Simulation summary

Crystal; Space group; Method; Result
La2Co3Ir; R-3m, rhombohedral; r2SCAN meta-GGA; "crystallographic density Dx 10.81 g/cm^3; mean nearest-neighbour distance 2.740 Å; lattice parameter a 5.173 Å; cell parameter along the c axis 12.86 Å; average distance from Ir to its 6 nearest neighbors 2.612 Å; average distance from Co to its 6 nearest neighbors 2.595 Å"
NiPd3Ge4; Cc, monoclinic; r2SCAN meta-GGA; "crystallographic density Dx 8.964 g/cm^3; mean nearest-neighbour distance 2.446 Å; lattice parameter a 7.092 Å; lattice constant b 11.35 Å; cell parameter along the c axis 7.094 Å; interaxial angle β in the conventional cell 119.8 degrees"